Simulation summary

| crystal | symmetry | method | energy of mixing ΔE_mix (reference states: CuBiTe3 and AuBiTe3, both in space group Cmc21) [meV per atom] |
|---|---|---|---|
| monoclinic CuAuBi2Te6 | Cm | PBEsol | 2.135 |